{"compound": "glassy 69.5In2O3–20.3ZnO–10.2SiO2 (mol%)", "method": "r²SCAN+rVV10", "remark": "a learned potential made the glass", "mass density [g cm⁻³]": 6.503, "Young's modulus [GPa]": 102.679, "avg. CN of cations": 5.388, "mean bond distance [angstrom]": 2.120, "formation energy E_f [eV atom⁻¹]": -1.852}
{"compound": "melt-quenched amorphous W71Mg29", "method": "r2SCAN", "remark": "a learned potential made the glass; the alloy has partly unmixed; some cells are partly ordered", "mass density [g cm⁻³]": 12.9}
{"compound": "glassy 76.7SiO2–19.7MgO–3.6B2O3 (mol%)", "method": "r²SCAN+rVV10", "remark": "a learned potential made the glass", "mass density [g cm⁻³]": 2.295, "Young's modulus [GPa]": 66.357, "avg. CN of cations": 4.023, "mean bond distance [angstrom]": 1.691, "formation energy E_f [eV atom⁻¹]": -2.925}
{"compound": "amorphous Ga31In29Sn21Zn19 oxide", "method": "r²SCAN+rVV10", "remark": "a learned potential made the glass", "mass density [g cm⁻³]": 6.165, "Young's modulus [GPa]": 108.478, "avg. CN of cations": 5.150, "mean bond distance [angstrom]": 2.039, "formation energy E_f [eV atom⁻¹]": -1.815}